First-principles data

formula  space group  case  functional  remark  average outward relaxation of the first-neighbor shell around the defect [Å]  largest displacement magnitude among host-lattice atoms [Å]
Hf3Si  I4/mmm, tetragonal  neutral Hf vacancy defect (Vac_Hf) (site 1 of 2), 36-atom host supercell  DFT-r2SCAN  -  -0.060  0.185
Ba2AgZn3In4  P-4m2, tetragonal  neutral Ba on the In site (Ba_In) (site 2 of 3), 30-atom host supercell  DFT-r2SCAN  -  0.324  0.354
RhNi4CuAl6  Amm2, orthorhombic  neutral Ni vacancy defect (Vac_Ni) (site 4 of 4), 24-atom host supercell  DFT-r2SCAN  -  -0.042  0.046
MgY2Ag5  I4/mmm, tetragonal  neutral Ag vacancy defect (Vac_Ag) (next to 8 Ag, 4 Mg and 2 Y), 32-atom host supercell  DFT-r2SCAN  -  -0.047  0.078
V2RhC  P63/mmc  neutral Rh-on-V antisite, 32-atom cell  DFT-r2SCAN  -  0.081  0.082
MnAu2Ga  Pmmm  neutral Au vacancy (site 2 of 2), 32-atom cell  DFT-r2SCAN  -  -0.068  0.309
ScInAl2N4  Pmm2, orthorhombic  neutral N vacancy defect (Vac_N) (site 1 of 4), 32-atom host supercell  DFT-r2SCAN  -  0.052  0.199
InAlPSb  P21/m  neutral P-on-Sb antisite, 32-atom cell  DFT-PBEsol  -  -0.244  0.638
Fe3Pt4PdNi4  Pm, monoclinic  neutral Pt on the Ni site (Pt_Ni) (next to 4 Fe, 2 Ni, 2 Pd and 4 Pt), 24-atom host supercell  DFT-r2SCAN  -  0.041  0.106
Cd2Hg2STe3  Pmm2, orthorhombic  neutral Hg vacancy defect (Vac_Hg) (next to 4 Te), 32-atom host supercell  DFT-PBEsol  -  -0.326  0.360
MoCu2Al6  P-3m1, trigonal  neutral Cu on the Mo site (Cu_Mo), 36-atom host supercell  DFT-r2SCAN  -  -0.064  0.122
MgYZn4  P6/mmm, hexagonal  neutral Y vacancy defect (Vac_Y), 36-atom host supercell  DFT-r2SCAN  -  -0.060  0.089
HfTiNi2Si2  Pmn2_1, orthorhombic  neutral Ni vacancy defect (Vac_Ni) (12-fold site), 24-atom host supercell  DFT-r2SCAN  -  -0.013  0.107
CdPbAs2  I-42d, tetragonal  neutral As vacancy defect (Vac_As), 32-atom host supercell  DFT-r2SCAN  -  0.046  0.558
W3MoSe7Te  Pm, monoclinic  neutral W vacancy defect (Vac_W) (site 3 of 3), 24-atom host supercell  r2SCAN+D3(BJ)  -  0.008  0.482
Hf4S2Se5Te  Pm, monoclinic  neutral Te vacancy defect (Vac_Te), 48-atom host supercell  r2SCAN+D3(BJ)  -  0.312  0.321
HfRhP  P31m  neutral P vacancy (next to 3 Hf and 6 Rh), 27-atom cell  DFT-r2SCAN  -  -0.057  0.369
NbMoSn2S8  Pmm2, orthorhombic  neutral S vacancy defect (Vac_S) (next to 1 Nb and 2 Sn), 24-atom host supercell  r2SCAN+rVV10  -  -0.400  1.591
Mg3CdZn3O7  Cm, monoclinic  neutral Mg vacancy defect (Vac_Mg) (site 1 of 3), 28-atom host supercell  DFT-r2SCAN  -  0.279  0.418
KLiBr2  Cmcm, orthorhombic  neutral Br vacancy defect (Vac_Br) (4-fold site), 32-atom host supercell  DFT-PBEsol  -  -0.111  0.127
Ca3Mg3In8  C2/m, monoclinic  neutral Mg on the Ca site (Mg_Ca) (17-fold site), 28-atom host supercell  DFT-r2SCAN  -  -0.020  0.064
W3MoSe5Te3  P1  neutral W vacancy (next to 3 Se and 3 Te), 24-atom cell  r2SCAN+rVV10  -  0.019  0.570
Nb3WMo2  Cmmm, orthorhombic  neutral Nb vacancy defect (Vac_Nb) (next to 6 Mo and 2 Nb), 24-atom host supercell  DFT-r2SCAN  -  -0.039  0.083
Mo2S2SeTe  R3m, rhombohedral  neutral Te on the Se site (Te_Se), 24-atom host supercell  r2SCAN+rVV10  -  0.048  0.053
Mg6VFeO8  P4/mmm  neutral O vacancy (next to 2 Fe and 4 Mg), 32-atom cell  DFT-r2SCAN  -  -0.056  0.274
Mo2V2S5Se3  Pm, monoclinic  neutral vanadium vacancy defect (Va_V) (next to 1 S and 5 Se), 24-atom host supercell  r2SCAN+D3(BJ)  doubtful: the cell, or its vacuum, may be too small for this result  0.145  0.562
Sc8As4S3  C2/m  neutral Sc vacancy (next to 2 As and 3 S), 30-atom cell  DFT-r2SCAN  -  0.022  0.068
Y2Cu2GeSn  P3m1  neutral Y vacancy (site 1 of 2), 24-atom cell  DFT-r2SCAN  -  -0.058  0.281
ScPt12Sn3  P4/mmm, tetragonal  neutral Sc on the Sn site (Sc_Sn) (site 1 of 2), 32-atom host supercell  DFT-r2SCAN  -  -0.020  0.037
braggite PdPt3S4  -  neutral Pt vacancy defect (Vac_Pt) (site 1 of 2), 32-atom host supercell  DFT-r2SCAN  -  0.008  0.049
CdZnS2  Cm, monoclinic  neutral Cd vacancy defect (Vac_Cd) (site 1 of 2), 32-atom host supercell  DFT-r2SCAN  -  -0.096  0.202
MgCd5STe5  P3m1  neutral S-on-Te antisite (site 2 of 5), 36-atom cell  DFT-r2SCAN  -  -0.228  0.259